Computed values

Zr2Fe3Be (P63/mmc) was studied in DFT (r2SCAN), where its majority-minus-minority spin polarisation of the current equals 0.0 %. Sc4Ta3N5 (P-3m1) was studied in DFT (r2SCAN), where its majority-minus-minority spin polarisation of the current equals 0.0 %. YNiSi (Pnma) was studied in DFT (r2SCAN), where its majority-minus-minority spin polarisation of the current equals 0.0 %. Within DFT-PBEsol, CaFe2AsN (Cmcm) is found to have a majority-minus-minority spin polarisation of the current of 0.0 %. NaMoO3 (Pnma) was studied in DFT (r2SCAN), where its majority-minus-minority spin polarisation of the current equals 0.0 %. Within DFT (r2SCAN), Dy2SiTe (R-3m) is found to have a majority-minus-minority spin polarisation of the current of 0.0 %. cubic ZrN was studied in DFT (r2SCAN), where its majority-minus-minority spin polarisation of the current equals 0.0 %.